Calculated properties

Na2MoO4 in Fd-3m by r2SCAN => shear modulus 33 GPa, Young's modulus 85 GPa
Rb2Gd2Sb2Se9 in C2/m by r2SCAN+rVV10 => volume 28.9 Å³ per atom
Ga₃O₃N in R3̄m by HSE06 => volume 10.2 Å³ per atom
NbO in Pm3̄m, (310) facet by r2SCAN => surface energy 2.04 J/m²
BiOS in I4/mmm by the study of doping limits (r2SCAN+rVV10, against HSE06's band edges) => n-type doping limit below the conduction-band bottom -0.39 eV, p-type doping limit above the valence-band top 0.10 eV
BiNaS₂ in R3̄m by a fit to the RPA's screening (on r2SCAN's bands) => inverse range of the screening 1.19 Å⁻¹
Gd7Ni8AlO16 in P-1 by r2SCAN => bulk modulus 109 GPa
WPd7 in Fm-3m, (100) surface by r2SCAN => surface energy 1.81 J/m²
Al₄Ba in I4/mmm by PBEsol => density 3.55 g/cm³, energy above competing phases -90 meV/atom, states at Fermi level 0.26 per eV per atom [lab value: density = 3.54 g/cm³ (X-ray density)]
Al₂Ba₃O₆ in I4/mmm by r2SCAN => formation energy -3.01 eV per atom [lab value: Al2Ba3O6 (Pa-3): formation enthalpy = -845.58 kcal/mol, or -3.3334 eV/atom (298 K)]
Bi₂CaSe₄ in R3̄m by vdW-DF3-opt2 => formation energy -0.86 eV per atom
Ba8Zn7Mo(CO3)8F16 in Pm by r2SCAN => density 5.02 g/cm³, energy above competing phases 63 meV/atom, cohesive energy 5.26 eV/atom
Pr2Mn4Co13 in R3m, (11-20) surface by r2SCAN => surface energy 1.76 J/m²
InHg₂AgS₄ in I4̄2m, elements: metals by r2SCAN => energy of the cheapest swap of two unlike atoms 0.18 eV
Be₂ZnSe₃ in Cc by HSE06 => calculated least direct gap 3.83 eV, calculated band gap with spin-orbit coupling 3.40 eV
TaCsN₂ in I4̄2d by HSE06+D3 => volume 20.4 Å³ per atom